Crystal	Symmetry	System	Theory	Remark	Harmonic mean of the directional hole effective masses [m₀]
TiBi₂PbO₆	Pmm2, No. 25	-	DFT-r2SCAN	doubtful	1.141
rock-salt NaBr	Fm-3m	at 6 GPa	RPBE	-	0.946
AlGaIn₂O₆	Cm, No. 8	+1.12% shear strain between [100] and [010]	optB88-vdW	doubtful: the differences between the cells may be largely numerical noise or rounding	7.725
Ga2SeS	-	sheet	DFT-r2SCAN	-	3.113
Hf₂ZrS₄Se₂	P3m1, No. 156	-1% biaxial strain in the (0001) plane	PBE+D3(BJ)	doubtful: the gap is so narrow that the bands may be inverted	0.295
Mg₄As₂O₉	P3̄, No. 147	at 4 GPa	DFT-PBE	doubtful	2.368
Li₃AsO₄	Pmn2₁, No. 31	+2.4% uniaxial strain along [001], other dimensions held	SCAN	-	2.990
GaInScN₃	Imm2, No. 44	-	WC	-	0.818